B-niobium pentoxide, substitutional vanadium impurity at the Nb site by hybrid DFT (HSE06) (remark: this charge state isn't settled) => closest vanadium–oxygen distance, charge state +4 1.59 Å, off-centre displacement of the V atom at charge +4 0.41 Å
ferroelectric LiNbO3 [R3c], vanadium (V, which isn't a vacancy) on Li's site by hybrid DFT (HSE06) => closest vanadium–oxygen distance, charge state +4 1.75 Å, off-centre displacement of the V atom at charge +4 0.07 Å, closest vanadium–oxygen distance, charge state +3 1.77 Å, off-centre displacement of the V atom at charge +3 0.16 Å, closest vanadium–oxygen distance, charge state +2 1.96 Å, off-centre displacement of the V atom at charge +2 0.14 Å